Simulation summary

According to LDA on r2SCAN+rVV10 geometries, a (110)-cut slab of B1-GaN (Fm-3m) with 7 cationic layers and vacuum on both sides (adsorbate-free) (remark: not checked against measurements) has an energy of the crystal that it was cut from relative to the bulk wurtzite (P63mc) phase of 872.5 meV per cation.